At the harmonic transition-state theory on optB88-vdW//rev-vdW-DF2 level, CH2CHCHCH2(a) → CH2CHCHCH(a) + H(a) on the Si-terminated (112) face of the tetragonal polymorph of MoSi2 (remark: the same calculation in rev-vdW-DF2 missed its lab check on barriers) shows a log10 of the forward rate constant in s⁻¹ at 200 °C of -3.2, a log10 of the forward rate constant in s⁻¹ at 300 °C of -0.4, a log10 of the forward rate constant in s⁻¹ at 400 °C of 1.6, a log10 k_b (s⁻¹ per site, unit coverages) at 300 °C of 1.1 and a log10 of the reactive sticking coefficient at 300 °C of -0.1.

According to harmonic transition-state theory on optB88-vdW//rev-vdW-DF2, Al(CH3)BrCl* -> Al(CH3)Br* + Cl* on γ-TiAl(110) with Al termination (remark: the same calculation in rev-vdW-DF2 missed its lab check on barriers) has a log10 of the forward rate constant in s⁻¹ at 200 °C of 10.5, a log10 of the forward rate constant in s⁻¹ at 300 °C of 10.9, a log10 of the forward rate constant in s⁻¹ at 400 °C of 11.2, a log10 k_b (s⁻¹ per site, unit coverages) at 300 °C of 12.2 and a log10 of the reactive sticking coefficient at 300 °C of 0.0.

At the harmonic transition-state theory on rev-vdW-DF2 level, the surface reaction cyclo[C(CH(CH3)2)CHCHC(CH3)(O)CHCH](a) → cyclo[C(C(CH3)2)CHCHC(CH3)(O)CHCH](a) + H(a) on the Ru(10-11) facet (remark: this method missed its lab check on barriers) shows a log10 of the forward rate constant in s⁻¹ at 200 °C of 11.5, a log10 of the forward rate constant in s⁻¹ at 300 °C of 11.7, a log10 of the forward rate constant in s⁻¹ at 400 °C of 11.8 and a log10 k_b (s⁻¹ per site, unit coverages) at 300 °C of 7.1.

At the harmonic transition-state theory on RPBE//rev-vdW-DF2 level, CF3C(O)CCO* → CC(CF3)O* + CO* on Ir(211) shows a log10 of the forward rate constant in s⁻¹ at 200 °C of 7.1, a log10 of the forward rate constant in s⁻¹ at 300 °C of 8.3, a log10 of the forward rate constant in s⁻¹ at 400 °C of 9.2 and a log10 k_b (s⁻¹ per site, unit coverages) at 300 °C of -5.1.

According to harmonic transition-state theory on RPBE//rev-vdW-DF2, the reaction BC* → B* + C* on Mo(321) (remark: only an estimate, as no saddle converged) has a log10 of the forward rate constant in s⁻¹ at 200 °C of 3.7, a log10 of the forward rate constant in s⁻¹ at 300 °C of 5.3, a log10 of the forward rate constant in s⁻¹ at 400 °C of 6.5 and a log10 k_b (s⁻¹ per site, unit coverages) at 300 °C of 9.7.

At the harmonic transition-state theory on RPBE//rev-vdW-DF2 level, the reaction NbBr* → Nb* + Br* on Si-terminated NbSi2(10-12) shows a log10 of the forward rate constant in s⁻¹ at 200 °C of -0.4, a log10 of the forward rate constant in s⁻¹ at 300 °C of 1.8 and a log10 of the forward rate constant in s⁻¹ at 400 °C of 3.4.

At the harmonic transition-state theory on rev-vdW-DF2 level, the reaction Co(iPr-amd)2* → Co(CH3CH(CH3)NC(CH2)NCH(CH3)CH3)(iPr-amd)* + H* on Si-terminated CoSi2(111) (iPr-amd: N,N'-diisopropylacetamidinate) (remark: this method missed its lab check on barriers) shows a log10 of the forward rate constant in s⁻¹ at 200 °C of 5.8, a log10 of the forward rate constant in s⁻¹ at 300 °C of 7.0, a log10 of the forward rate constant in s⁻¹ at 400 °C of 7.8, a log10 k_b (s⁻¹ per site, unit coverages) at 300 °C of -0.1 and a log10 of the reactive sticking coefficient at 300 °C of 0.0.

At the harmonic transition-state theory on rev-vdW-DF2 level, the bond-breaking step that turns adsorbed CH3CH2CH2 into adsorbed CH3CHCH2 plus hydrogen adatom on Al/Ir-terminated IrAl(110) (remark: this method missed its lab check on barriers) shows a log10 of the forward rate constant in s⁻¹ at 200 °C of 7.7, a log10 of the forward rate constant in s⁻¹ at 300 °C of 8.6, a log10 of the forward rate constant in s⁻¹ at 400 °C of 9.2 and a log10 k_b (s⁻¹ per site, unit coverages) at 300 °C of 2.3.

At the harmonic transition-state theory on rev-vdW-DF2 level, the Langmuir–Hinshelwood step Rh(CH2CHCH2)3* + O* → Rh(CH2CHCH2)2(CH2CHCH)* + OH* on the (111) surface of Rh precovered with 5.1 O per nm² (slab cell with a surface area of 1.57 nm²) (remark: this method missed its lab check on clean surfaces' barriers; may be too fast, as any rise to the separated fragments isn't counted) shows a log10 of the forward rate constant in s⁻¹ at 200 °C, per site at unit coverages of 6.5, a log10 of the forward rate constant in s⁻¹ at 300 °C, per site at unit coverages of 7.6 and a log10 of the forward rate constant in s⁻¹ at 400 °C, per site at unit coverages of 8.4.

According to harmonic transition-state theory on r2SCAN+rVV10//rev-vdW-DF2, the transfer of one N(CH3)2 ligand from adsorbed Al(N(CH3)2)2(Me-amd) to the Al/Sc-terminated Al3Sc(111) surface to leave adsorbed Al(N(CH3)2)(Me-amd) (Me-amd: N,N'-dimethylacetamidinate) (remark: the same calculation in rev-vdW-DF2 missed its lab check on barriers; the barrier may be too low, as DFT didn't follow the whole path) has a log10 of the forward rate constant in s⁻¹ at 200 °C of 8.7, a log10 of the forward rate constant in s⁻¹ at 300 °C of 9.4, a log10 of the forward rate constant in s⁻¹ at 400 °C of 9.9, a log10 k_b (s⁻¹ per site, unit coverages) at 300 °C of 4.0 and a log10 of the reactive sticking coefficient at 300 °C of 0.0.

According to harmonic transition-state theory on optB88-vdW//rev-vdW-DF2, the reaction CH3NHCHCH2* → CH3NHCHCH* + H* on Co/Si-terminated CoSi(100) (remark: the same calculation in rev-vdW-DF2 missed its lab check on barriers) has a log10 of the forward rate constant in s⁻¹ at 200 °C of 4.9, a log10 of the forward rate constant in s⁻¹ at 300 °C of 6.6, a log10 of the forward rate constant in s⁻¹ at 400 °C of 7.8, a log10 k_b (s⁻¹ per site, unit coverages) at 300 °C of 9.1 and a log10 of the reactive sticking coefficient at 300 °C of 0.0.

According to harmonic transition-state theory on optB88-vdW//rev-vdW-DF2, surface decomposition of SiH2I* to SiH2* + I* on the Si termination of Mo3Si(110) (remark: the same calculation in rev-vdW-DF2 missed its lab check on barriers) has a log10 of the forward rate constant in s⁻¹ at 200 °C of 10.7, a log10 of the forward rate constant in s⁻¹ at 300 °C of 11.0, a log10 of the forward rate constant in s⁻¹ at 400 °C of 11.3 and a log10 k_b (s⁻¹ per site, unit coverages) at 300 °C of 8.3.

At the harmonic transition-state theory on r2SCAN+rVV10//rev-vdW-DF2 level, the loss of one H atom from adsorbed SiH3CH3 to the W(110) surface, leaving SiH2CH3* and H* (remark: the same calculation in rev-vdW-DF2 missed its lab check on barriers; it probably has a faster way to split) shows a log10 of the forward rate constant in s⁻¹ at 200 °C of 12.8, a log10 of the forward rate constant in s⁻¹ at 300 °C of 12.8, a log10 of the forward rate constant in s⁻¹ at 400 °C of 12.8, a log10 k_b (s⁻¹ per site, unit coverages) at 300 °C of 9.3 and a log10 of the reactive sticking coefficient at 300 °C of 0.0.

According to harmonic transition-state theory on rev-vdW-DF2, the reaction cyclo[CH2CH2CH2CH2CH]* → cyclo[CH2CH2CH2CHCH]* + H* on Si-terminated IrSi(011) (axes b < a < c) (remark: this method missed its lab check on barriers) has a log10 of the forward rate constant in s⁻¹ at 200 °C of 3.8, a log10 of the forward rate constant in s⁻¹ at 300 °C of 5.4, a log10 of the forward rate constant in s⁻¹ at 400 °C of 6.5 and a log10 k_b (s⁻¹ per site, unit coverages) at 300 °C of 8.2.

According to harmonic transition-state theory on r2SCAN+rVV10//rev-vdW-DF2, the elementary step Al(CH3)2ClI* + * → Al(CH3)2Cl* + I* on θ-CuAl2(001) with Al termination (remark: the same calculation in rev-vdW-DF2 missed its lab check on barriers; the saddle has no imaginary mode on a rigid slab) has a log10 of the forward rate constant in s⁻¹ at 200 °C of 12.0, a log10 of the forward rate constant in s⁻¹ at 300 °C of 11.9, a log10 of the forward rate constant in s⁻¹ at 400 °C of 11.9 and a log10 k_b (s⁻¹ per site, unit coverages) at 300 °C of 9.1.

At the harmonic transition-state theory on optB88-vdW//rev-vdW-DF2 level, SiHI2(ads) → SiI2(ads) + H(ads) on NiSi(010) (Ni/Si termination, b < a < c) (remark: the same calculation in rev-vdW-DF2 missed its lab check on barriers; a bond is so stretched that an adsorbate may be little more than its pieces; the barrier may be far too high, as the path may not begin at the reactant's lowest pose) shows a log10 of the forward rate constant in s⁻¹ at 200 °C of 9.6, a log10 of the forward rate constant in s⁻¹ at 300 °C of 10.2 and a log10 of the forward rate constant in s⁻¹ at 400 °C of 10.7.